Calculated properties

[r²SCAN ΔSCF on r²SCAN+rVV10 geometries] Mo(110) (clean surface), surface Mo atom (bonded to 10 Mo, and to O of the adsorbate; 0.1 Å above the adsorbate-free surface's top heavy atom; one of 2 alike) beside intact adsorbed EtOH, surface coverage 0.89 nm⁻²: EB(Mo 3d5/2) (EF = 0, calibrated to one experimental line) = 227.81 eV, Mo 3d5/2 core-level shift with respect to the substrate line = -0.09 eV, initial-state contribution to the substrate-referenced molybdenum 3d5/2 binding-energy shift = 0.05 eV, Mo 3d5/2 final-state shift vs. the substrate line = -0.14 eV